Mg2Pd3Sb (No. 164), +2.4% isotropic strain within the (0001) plane / r²SCAN+SOC / density of states within about 0.2 eV of the Fermi energy 0.337 states/eV per atom / avg. in-plane stress (+ = tension) 4.656 GPa
calcium indium oxide (No. 11) / r²SCAN+D3(BJ) / hole effective mass (harmonic mean over directions) 1.854 m0